| Crystal | Symmetry | Case | Functional | Remark | Result |
|---|---|---|---|---|---|
| otherwise hydrogen-covered silicon (110) surface | - | reaction I* + H* → HI(g) (recombinative desorption) at two top atoms that surface each other across a trough (Si-I and Si-H), 1.25 nm² supercell | RPBE//r²SCAN+rVV10 | not checked against measurements | reaction energy (to the separated products) 2.57 eV |
| a-In–Ga–Zn–O with cation ratio In:Ga:Zn = 3:1:2 | - | O atom (bonded to 2 Ga and 1 Zn; to 1 In and 2 Ga without the defect; 4.00 Å from the defect) at interstitial H (charge +1; as a hydroxyl; nearest metals Zn at 2.3 Å, Zn at 2.4 Å, In at 2.6 Å, In at 2.6 Å and In at 2.8 Å) | r2SCAN | such values missed their lab check; a learned potential made the glass | quadrupole coupling C_Q of ¹⁷O 4.19 MHz; field-gradient asymmetry η 0.65 |
| bare ruthenium(0001) | - | reaction Ti(NMe2)4 → C8H23N4Ti* + H* (by C-H scission; Ti(NMe2)4 = tetrakis(dimethylamido)titanium) at a full inhibitor layer of aniline (bound by aniline → C6H6N* + ½ H2; 1.9 per nm²), less one molecule per cell,, surface cell area 1.57 nm² | optB88-vdW//r²SCAN+rVV10 | not checked against measurements | transition-state energy (relative to the separated reactants) -1.62 eV; activation barrier (from the adsorbed state) 0.52 eV; shift of the transition-state energy by the inhibitor (inhibited less uninhibited surface, each at its best site) 0.91 eV; reaction energy (from the separated reactants to the adsorbed products) -2.56 eV |
| reduced-density amorphous InGaZnO4 (ρ = 5.53 g cm⁻³) | - | Zn atom (bonded to 4 O at 1.89 to 2.16 Å), melt-quench model no. 4, without defects | LAK on r²SCAN geometries | such values missed their lab check; a learned potential made the glass | quadrupole coupling C_Q of ⁶⁷Zn 39.8 MHz |
| isolated neutral S–Co diatomic system | - | lowest state found, head-on (180° c.m. scattering), c.m. energies | scalar-relativistic PBE0 | not checked against measurements | distance of closest approach (at 1000 eV) 0.4701 Å; distance of closest approach (at 3000 eV) 0.3151 Å |
| β-Ga2O3 | C2/m | interstitial C, charge +2, C1 symmetry, local vibrational mode: the highest of 3, mainly a stretch of O-C | r2SCAN | - | share of the mode's kinetic energy (on the defect's C) 0.61; share of the mode's kinetic energy (on an O 1.26 Å from the defect's C) 0.37 |
| aqueous conversion of [Hg(NH3)2(H2O)3]²⁺ (trigonal bipyramidal, singlet) to [Hg(NH3)2]²⁺ (linear, singlet) | - | water gained or lost referenced to the liquid | ωB97M-V/SMD//B3LYP-D4 with no outer waters | not checked against measurements | standard Gibbs energy change at 25 °C -3.8 kJ/mol |
| isolated neutral K–Hg diatomic system | - | for the lowest-energy unrestricted determinant found | scalar-relativistic r²SCAN | - | expectation value of S² (2.2 Å apart) 0.75; expectation value of S² (2.4 Å apart) 0.75; expectation value of S² (2.6 Å apart) 0.75; expectation value of S² (2.8 Å apart) 0.75; expectation value of S² (3 Å apart) 0.75; expectation value of S² (3.25 Å apart) 0.75 |
| HfO2(-111) (monoclinic, hydroxylated, terminal OH 2.3/nm², bridging OH 2.3/nm²) | - | band of the C-C stretch of CH bonded to two C (the 2nd highest in wavenumber of 3 such; one mode per cell) at the reacting site after the step OH* + aniline → NHPh* + H2O, 1.3 nm² surface cell | r²SCAN+rVV10 | the product may have lower forms | mean length of the stretching bonds 1.397 Å; Cartesian force constant between the bond's two atoms (along the bond) 31.1 eV/Å² |
| model SiOCH: methylated a-SiO2, 2.8 Si-CH3 nm⁻², 1.4 OH nm⁻² | - | reaction [C5H9O2]* + Ru(tmm)(CO)3 → [C5H9O2]Ru(tmm)(CO)2* + CO (Ru(tmm)(CO)3 = tricarbonyl(trimethylenemethane)ruthenium) at a full inhibitor layer of pivalic acid (bound by tBuCOOH + OH* → C5H9O2* + H2O; 0.7 per nm²), 1.45 nm² periodic slab, gas held at 10 Pa | transition-state theory on HSE06-D3(BJ)//r²SCAN+rVV10 | not checked against measurements; an unconfirmed saddle; one patch of a glass that a learned potential made; the slab may have a lower form; with estimated vibrations | log10 of the net rate per site in s⁻¹, ignoring competing reactions (150 °C) -19.8; log10 of the net rate per site in s⁻¹, ignoring competing reactions (250 °C) -16.2; log10 of the net rate per site in s⁻¹, ignoring competing reactions (350 °C) -13.6 |
| a-In–Ga–Zn–O with cation ratio In:Ga:Zn = 4:2:3 | - | O atom (bonded to 1 In, 1 Ga and 1 Zn; 3.37 Å from the defect) at interstitial H (charge -1; as a hydroxyl; nearest metals Zn at 2.7 Å, Ga at 2.7 Å, Zn at 2.7 Å, In at 2.8 Å and In at 3.0 Å) | r2SCAN | not checked against measurements; a learned potential made the glass; metals trap two of the electrons, and in HSE06 such forms are almost never as stable as charge +1; includes a lasting rearrangement of the glass; without the cell's charged background, about 0.2 eV higher per unit of positive charge; with the core hole its sign may differ | initial-state O 1s binding-energy shift (relative to its element's mean in the defect-free film) 0.22 eV; initial-state O 1s binding-energy shift (relative to the same atom without the defect) -0.14 eV |
| gas-phase dissociation SiH3(SMe) → SiH3 + SMe | - | - | B2GP-PLYP-D3(BJ)//ωB97X-D3(BJ) | not checked against measurements | bond dissociation energy at 0 K 3.52 eV |
| hexagonal MoP | P-6m2 | unsupported Ø 0.48 nm nanowire with [0001] axial orientation, made, 4 atoms per unit cell, composition Mo2P2 | r2SCAN | partly reconstructed from the ideal cut | density of states at the Fermi level (broadened, with the Fermi level inside its gap) 0.0001 states/(eV atom) |
| bare Cu(111) | - | HfCl4 adsorbed on a full inhibitor layer of 1-hexyne (bound by BuCCH → C6H9* + ½ H2; 6.1 per nm²), less one molecule per cell,, 1.48 nm² cell | transition-state theory on optB88-vdW//r²SCAN+rVV10 | not checked against measurements; the adsorbed precursor has a lower state, perhaps behind a barrier; with estimated vibrations | Arrhenius activation energy of molecular desorption (250 °C) 0.57 eV; log10 of the rate constant of molecular desorption in s⁻¹ (150 °C) 9.7; log10 of the rate constant of molecular desorption in s⁻¹ (250 °C) 11.0; log10 of the rate constant of molecular desorption in s⁻¹ (350 °C) 11.9 |
| gas-phase reaction WCp2H2 + H2O → WCpH2(OH) + CpH | - | - | ωB97M(2)//PBE0-D3(BJ) | not checked against measurements | reaction enthalpy at 298 K 174.0 kJ/mol |
| bulk ZrF4 | C2/c | etch reaction ZrF4(s) + 4 CH3OH(g) → Zr(OCH3)4(g) + 4 HF(g) | ωB97M-V//r²SCAN+rVV10 | only r2SCAN+rVV10 has a lab check's verdict | overall reaction energy per atom removed 4.46 eV |
| amorphous oxide of In and Zn in the atomic ratio 1:2 | - | O atom (bonded to 3 In and 1 Zn; 3.25 Å from the defect) at an O vacancy (charge +2; the missing O was bonded to 3 In and 1 Zn; nearest metals In at 2.3 Å, Zn at 2.5 Å, In at 2.7 Å, In at 3.2 Å and In at 3.3 Å) | r2SCAN | such values missed their lab check; a learned potential made the glass | quadrupole coupling C_Q of ¹⁷O -1.57 MHz; field-gradient asymmetry η 0.89 |
| second transition state in the aqueous cleavage of the Si-Ge bond of Si(OSiH3)2(GeH3)-GeH3 (a cluster model of SiGe under its native oxide) by HF2⁻ | - | 3 further explicit waters, etchant at 1 mol/L, associative path; at this point: Si-Ge breaks | ωB97M-V/SMD//B3LYP-D4 | - | Si-Ge Wiberg bond order (bond to the leaving group) 0.36; intrinsic atomic orbital charge on the central Si 1.45 e; intrinsic atomic orbital charge on the leaving Ge -0.24 e |
| clean TiN(100) surface | - | C atom (bonded to 2 C and N) of intact adsorbed aniline, adsorbed at an areal density of 0.86/nm² | r²SCAN+rVV10 | - | shortest bond length C-C 1.39 Å; longest bond length C-C 1.40 Å; bond length C-N 1.41 Å; height above the adsorbate-free surface's top heavy atom 2.7 Å |
| Ta(HN(CH3)2)(N(CH3)2)(NH2) adsorbed on N-terminated ε-TaN(10-11) | - | - | optB88-vdW//rev-vdW-DF2 | the same calculation in rev-vdW-DF2 missed its lab check | formation energy (against Ta(s), CH4(g), NH3(g) and H2(g)) -0.44 eV |
| gas-phase reaction Sc(Me-amd)3 → Sc(CH3NC(CH3)NCH2)(Me-amd)2 + H | - | Me-amd: N,N'-dimethylacetamidinate | a collision-limit estimate on ωB97M(2)//PBE0-D3(BJ) with Lindemann falloff | not checked against measurements | log10 of an upper bound on the rate constant in s⁻¹ (300 °C, in 100 Pa of N2) -16.7 |
| Si(CH3)2* on Mo(110) | - | - | r²SCAN+rVV10//rev-vdW-DF2 | the same calculation in rev-vdW-DF2 missed its lab check | formation energy (against CH4(g), SiH4(g) and H2(g)) -0.77 eV |
| an isolated pair of neutral Ne and Al atoms | - | lowest electronic state found, the interaction energy over the bare nuclei's repulsion | scalar-relativistic r²SCAN | not checked against measurements | screening function (2.6 Å apart) 0.000157; screening function (2.8 Å apart) 7.57e-05; screening function (3 Å apart) 2.9e-05 |
| a-In–Ga–Zn–O with cation ratio In:Ga:Zn = 1:3:2 | - | O atom (bonded to 1 In, 1 Ga and 1 Zn at 1.92 to 2.05 Å), melt-quench model no. 7, without defects | LAK on r²SCAN geometries | such values missed their lab check; a learned potential made the glass | quadrupole coupling C_Q of ¹⁷O -3.74 MHz |
| diamond-cubic Ge | Fd-3m | Sn on Ge's site, neutral, 1e20 defects/cm³, 300 K, relaxation-time approximation | HSE06 (partly with r²SCAN force constants) + T-matrix and Boltzmann transport | the same calculation in r2SCAN missed its lab check | phonon frequency (below which 50% of the heat is carried) 1.3 THz; phonon mean free path (below which 50% of the heat is carried) 730 nm |
| isolated neutral S–Os diatomic system | - | lowest-energy state found, μ > 0 for Os(δ+) polarity | scalar-relativistic r²SCAN | - | dipole moment (0.7 Å apart) -0.45 D; dipole moment (0.8 Å apart) 1.25 D; dipole moment (0.9 Å apart) 2.54 D; dipole moment (1 Å apart) -1.60 D; dipole moment (1.1 Å apart) -0.76 D; dipole moment (1.2 Å apart) -1.13 D |
| a free-standing (111) film of 5 cation layers cut from polar orthorhombic (Pca21) ZrO2 | - | polar axis c, 1×2 cell, with 1 × (OH⁻ added on the positive face and H⁺ added on the negative face) per 92 Å² cell | r²SCAN+rVV10 | not checked against measurements | change from the bulk in the spacing between cation layers 1 and 2 (counted from the polarization's positive face) 0.4 %; change from the bulk in the spacing between cation layers 2 and 3 (counted from the polarization's positive face) 0.1 %; change from the bulk in the spacing between cation layers 3 and 4 (counted from the polarization's positive face) 0.2 %; change from the bulk in the spacing between cation layers 4 and 5 (counted from the polarization's positive face) -0.3 % |
| orthorhombic Si2Ti | Cmcm | Ge atom occupying a Ti lattice site | PBEsol + defect scattering theory | not checked against measurements | residual resistivity in the dilute limit (averaged over directions) 51.8 μΩ cm per at.% |
| Co(iPr-dad)2 adsorbed on Co/Si-terminated CoSi(100) | - | iPr-dad: 1,4-diisopropyl-1,4-diazabutadiene | RPBE//rev-vdW-DF2 | the same calculation in rev-vdW-DF2 missed its lab check; an adsorbed state has a lower form, perhaps behind a barrier | adsorption energy (negative if bound) 0.75 eV; formation energy (against Co(s), CH4(g), NH3(g) and H2(g)) 20.38 eV |
| the reaction RhCp(CO)2* + O* → Rh(cyclo[CCHCHCHCH])(CO)2* + OH* on Rh(111) precovered with 10.2 O per nm² | - | 1.57 nm² cell | harmonic transition-state theory on optB88-vdW//rev-vdW-DF2 | the same calculation in rev-vdW-DF2 missed its lab check on clean surfaces' barriers; may be too fast, as any rise to the separated fragments isn't counted | log10 of the forward rate constant in s⁻¹ (200 °C, per site at unit coverages) -6.9; log10 of the forward rate constant in s⁻¹ (300 °C, per site at unit coverages) -3.4; log10 of the forward rate constant in s⁻¹ (400 °C, per site at unit coverages) -1.0 |
| WSSe monolayer stacked on a MoSe2 monolayer in the AbA CaC configuration with its Se-W-S planes running upward | - | sites labeled bottom to top, uppercase for anions and lowercase for cations, strained to the same lattice parameter | LDA | not checked against measurements | theoretical band gap 1.2 eV |
| gas-phase dissociative ionization e⁻ + SiH2(iBu) → SiH2 + iBu⁺ (rearranged) + 2 e⁻ | - | - | CCSD(T)//ωB97X-D3(BJ) | not checked against measurements | thermochemical threshold energy at 0 K 9.21 eV |